Compound & Space group & Functional & Density of states N(E) averaged over approximately E$_F$ ± 0.2 eV [states/eV per atom] & Fermi-surface average of v$_F$ [10⁵ m/s] \\
\hline
plutonium & Fddd & DFT (r2SCAN) & 1.971 & 2.576 \\